Computed values

1T-iron ditelluride by r²SCAN+rVV10 -> calculated energy band gap 0.00 eV; vs experiment: FeTe2 (marcasite, Pnnm): band gap 0.92 eV (polycrystal, thermal gap, from data above 600 K)
SrLa2MnO6 (space group P2_1) by r²SCAN+U -> V/N 14.7 Å³ per atom
(411) Ca5PtSi2 surface (space group I4/mcm) by DFT-PBEsol -> surface energy 0.74 J m-2
(110) Ti4VTe4 surface (space group I4/m) by r²SCAN+rVV10 -> surface energy 0.48 J m-2